DFT results

crystal & symmetry & method & net moment [μB/atom] \\
\hline
CMnNi$_{3}$ & Pm-3m, no. 221 & PBE & 1.08 \\